Computed values

B1 Rh3 Si1 Y1 [P-6m2] was studied in r2SCAN meta-GGA, where its B 2p orbital occupancy per atom equals 2.4 and its occupied B 2p band center relative to the Fermi level equals -4.07 eV. C6H6ONBr [P2_1] was studied in r2SCAN+rVV10, where its C 2p orbital occupancy per atom equals 2.8, its VBM-referenced center of mass of the occupied C 2p partial DOS equals -4.88 eV, its H 1s orbital occupancy per atom equals 0.7, its VBM-referenced center of mass of the occupied H 1s partial DOS equals -5.74 eV, its O 2p orbital occupancy per atom equals 4.8 and its VBM-referenced center of mass of the occupied O 2p partial DOS equals -3.16 eV. Al5 Ir4 Mn1 [P4/mmm] was studied in r2SCAN meta-GGA, where its Mn 3d orbital occupancy per atom equals 5.9, its occupied Mn 3d band center relative to the Fermi level equals -2.29 eV, its Ir 5d orbital occupancy per atom equals 8.2, its occupied Ir 5d band center relative to the Fermi level equals -3.86 eV, its Al 3p orbital occupancy per atom equals 2.2 and its occupied Al 3p band center relative to the Fermi level equals -5.06 eV. Within r2SCAN meta-GGA, Cu2 Ge1 Ni3 [Cmmm] is found to have a Ge 4p orbital occupancy per atom of 3.1 and an occupied Ge 4p band center relative to the Fermi level of -4.91 eV. Br6 H1 Pa1 [P-1] was studied in r2SCAN+rVV10, where its Pa 6d orbital occupancy per atom equals 2.6, its Pa 5f orbital occupancy per atom equals 1.6, its VBM-referenced center of mass of the occupied Pa 5f partial DOS equals -0.97 eV, its H 1s orbital occupancy per atom equals 0.6, its VBM-referenced center of mass of the occupied H 1s partial DOS equals -5.35 eV and its Br 4p orbital occupancy per atom equals 5.1. Within r2SCAN+rVV10, Ce1 P6 Sr3 Th2 [C2/m] is found to have a P 3p orbital occupancy per atom of 4.2 and a VBM-referenced center of mass of the occupied P 3p partial DOS of -1.24 eV. Ba1 Co1 O5 Sm2 [Immm] was studied in r2SCAN+U, where its O 2p orbital occupancy per atom equals 5.0 and its VBM-referenced center of mass of the occupied O 2p partial DOS equals -2.66 eV. Within r2SCAN meta-GGA, Ca2PtZn3Ge4 [P-4m2] is found to have a Ge 4p orbital occupancy per atom of 3.6 and an occupied Ge 4p band center relative to the Fermi level of -3.30 eV. Ac1 Cs2 S4 Y1 [P2/m] was studied in r2SCAN+rVV10, where its S 3p orbital occupancy per atom equals 4.9 and its VBM-referenced center of mass of the occupied S 3p partial DOS equals -1.09 eV. HfZrGe2 [R-3m] was studied in r2SCAN meta-GGA, where its Ge 4p orbital occupancy per atom equals 3.0 and its occupied Ge 4p band center relative to the Fermi level equals -2.66 eV. Within r2SCAN meta-GGA, Au4 Ga3 Pd1 Sr2 [P-4m2] is found to have a Pd 4d orbital occupancy per atom of 9.5, an occupied Pd 4d band center relative to the Fermi level of -2.29 eV, an Au 5d orbital occupancy per atom of 9.6, an occupied Au 5d band center relative to the Fermi level of -4.96 eV, a Ga 4s orbital occupancy per atom of 1.5 and an occupied Ga 4s band center relative to the Fermi level of -6.35 eV. La2NiPt4Sb3 [P-4m2] was studied in r2SCAN meta-GGA, where its Pt 5d orbital occupancy per atom equals 9.1, its occupied Pt 5d band center relative to the Fermi level equals -3.67 eV, its Sb 5s orbital occupancy per atom equals 1.5, its occupied Sb 5s band center relative to the Fermi level equals -10.47 eV, its Sb 5p orbital occupancy per atom equals 3.4 and its occupied Sb 5p band center relative to the Fermi level equals -4.18 eV. Within r2SCAN+rVV10, Pu1 Rb2 Te3 [C2/m] is found to have a Rb 4p orbital occupancy per atom of 6.0, a VBM-referenced center of mass of the occupied Rb 4p partial DOS of -10.72 eV, a Pu 6d orbital occupancy per atom of 2.4, a Pu 5f orbital occupancy per atom of 5.2, a VBM-referenced center of mass of the occupied Pu 5f partial DOS of -1.18 eV and a Te 5s orbital occupancy per atom of 1.7. Pt3Ag [P4/mmm] was studied in r2SCAN meta-GGA, where its Pt 5d orbital occupancy per atom equals 9.0, its occupied Pt 5d band center relative to the Fermi level equals -3.13 eV, its Ag 4d orbital occupancy per atom equals 9.8 and its occupied Ag 4d band center relative to the Fermi level equals -4.34 eV. La6 Pd1 Rh3 [P2_1/m] was studied in r2SCAN meta-GGA, where its Pd 4d orbital occupancy per atom equals 9.3 and its occupied Pd 4d band center relative to the Fermi level equals -3.26 eV. Cs2 F6 Na1 Np1 [Fm-3m] was studied in r2SCAN+U, where its Cs 5p orbital occupancy per atom equals 5.9, its VBM-referenced center of mass of the occupied Cs 5p partial DOS equals -9.51 eV, its Np 6d orbital occupancy per atom equals 1.0, its VBM-referenced center of mass of the occupied Np 6d partial DOS equals -6.41 eV, its Np 5f orbital occupancy per atom equals 4.2 and its VBM-referenced center of mass of the occupied Np 5f partial DOS equals -0.28 eV. Ir1 Mg1 Sc1 Sn1 [F-43m] was studied in r2SCAN meta-GGA, where its Sn 5p orbital occupancy per atom equals 3.5 and its VBM-referenced center of mass of the occupied Sn 5p partial DOS equals -3.67 eV. Heusler HoPd2Sn was studied in r2SCAN meta-GGA, where its Ho 5d orbital occupancy per atom equals 2.1, its occupied Ho 5d band center relative to the Fermi level equals -2.98 eV, its Pd 4d orbital occupancy per atom equals 9.3, its occupied Pd 4d band center relative to the Fermi level equals -3.30 eV, its Sn 5s orbital occupancy per atom equals 1.3 and its occupied Sn 5s band center relative to the Fermi level equals -7.96 eV. Ag3 La3 Zn1 [C2/m] was studied in r2SCAN meta-GGA, where its La 5d orbital occupancy per atom equals 2.3, its occupied La 5d band center relative to the Fermi level equals -1.63 eV, its La 4f orbital occupancy per atom equals 0.1, its occupied La 4f band center relative to the Fermi level equals -1.52 eV, its Ag 4d orbital occupancy per atom equals 9.7 and its occupied Ag 4d band center relative to the Fermi level equals -5.22 eV. Fe1 O8 Pu1 Sc2 [Cmmm] was studied in r2SCAN+U, where its Fe 3d orbital occupancy per atom equals 5.6, its VBM-referenced center of mass of the occupied Fe 3d partial DOS equals -5.55 eV, its Sc 3d orbital occupancy per atom equals 1.1, its VBM-referenced center of mass of the occupied Sc 3d partial DOS equals -2.47 eV, its Pu 6d orbital occupancy per atom equals 1.6 and its VBM-referenced center of mass of the occupied Pu 6d partial DOS equals -3.86 eV. Ce1 F12 Pd3 Rb2 [R-3m] was studied in r2SCAN meta-GGA, where its Pd 4d orbital occupancy per atom equals 8.4, its VBM-referenced center of mass of the occupied Pd 4d partial DOS equals -1.64 eV, its F 2p orbital occupancy per atom equals 5.5 and its VBM-referenced center of mass of the occupied F 2p partial DOS equals -3.79 eV. As7 Rb4 Zn7 [Cmcm] was studied in r2SCAN+rVV10, where its Rb 4p orbital occupancy per atom equals 6.0, its occupied Rb 4p band center relative to the Fermi level equals -11.87 eV, its Zn 3d orbital occupancy per atom equals 10, its occupied Zn 3d band center relative to the Fermi level equals -7.19 eV, its As 4s orbital occupancy per atom equals 1.8 and its occupied As 4s band center relative to the Fermi level equals -10.51 eV. Ca2 Cu1 La1 Se4 [Cmcm] was studied in r2SCAN+rVV10, where its La 5d orbital occupancy per atom equals 1.8, its La 4f orbital occupancy per atom equals 0.2, its VBM-referenced center of mass of the occupied La 4f partial DOS equals -1.76 eV, its Cu 3d orbital occupancy per atom equals 9.8, its VBM-referenced center of mass of the occupied Cu 3d partial DOS equals -1.92 eV and its Se 4p orbital occupancy per atom equals 5.1. Within r2SCAN meta-GGA, La2Pd5 [Cccm] is found to have a La 5d orbital occupancy per atom of 2.0, an occupied La 5d band center relative to the Fermi level of -2.82 eV, a La 4f orbital occupancy per atom of 0.2, an occupied La 4f band center relative to the Fermi level of -2.59 eV, a Pd 4d orbital occupancy per atom of 9.3 and an occupied Pd 4d band center relative to the Fermi level of -3.03 eV. Cr1 Mn2 S1 Se3 [Cm] was studied in r2SCAN meta-GGA, where its S 3p orbital occupancy per atom equals 4.8 and its occupied S 3p band center relative to the Fermi level equals -3.58 eV. Nb1 Si1 Y1 [I4/mmm] was studied in r2SCAN meta-GGA, where its Y 4d orbital occupancy per atom equals 2.1, its occupied Y 4d band center relative to the Fermi level equals -1.76 eV, its Nb 4d orbital occupancy per atom equals 4.3, its occupied Nb 4d band center relative to the Fermi level equals -1.91 eV, its Si 3p orbital occupancy per atom equals 3.0 and its occupied Si 3p band center relative to the Fermi level equals -2.47 eV. Within r2SCAN+rVV10, Br2 F1 In1 [Immm] is found to have a F 2p orbital occupancy per atom of 5.6 and a VBM-referenced center of mass of the occupied F 2p partial DOS of -3.35 eV. Within r2SCAN meta-GGA, Cu10 Hf1 Sc1 [Pmmm] is found to have a Sc 3d orbital occupancy per atom of 1.8, an occupied Sc 3d band center relative to the Fermi level of -2.36 eV, a Hf 5d orbital occupancy per atom of 3.1, an occupied Hf 5d band center relative to the Fermi level of -2.70 eV, a Cu 3d orbital occupancy per atom of 9.7 and an occupied Cu 3d band center relative to the Fermi level of -3.32 eV. Br6 Pu1 Ti1 [C2/m] was studied in r2SCAN+U+rVV10, where its Pu 6d orbital occupancy per atom equals 1.9, its Pu 5f orbital occupancy per atom equals 5.3, its VBM-referenced center of mass of the occupied Pu 5f partial DOS equals -0.64 eV, its Ti 3d orbital occupancy per atom equals 2.4, its VBM-referenced center of mass of the occupied Ti 3d partial DOS equals -2.67 eV and its Br 4p orbital occupancy per atom equals 5.3. Within r2SCAN+U+rVV10, Br3 Cl4 Cs1 W3 [P-31c] is found to have a Cl 3p orbital occupancy per atom of 5.3 and a VBM-referenced center of mass of the occupied Cl 3p partial DOS of -4.33 eV. Ac1 Br6 Ca1 In1 [P-31c] was studied in r2SCAN+rVV10, where its Br 4p orbital occupancy per atom equals 5.5 and its VBM-referenced center of mass of the occupied Br 4p partial DOS equals -2.38 eV. Within r2SCAN meta-GGA, C1 Hf3 In1 [Cmcm] is found to have a Hf 5d orbital occupancy per atom of 2.9, an occupied Hf 5d band center relative to the Fermi level of -2.33 eV, an In 5s orbital occupancy per atom of 1.1, an occupied In 5s band center relative to the Fermi level of -6.26 eV, an In 5p orbital occupancy per atom of 2.5 and an occupied In 5p band center relative to the Fermi level of -2.45 eV.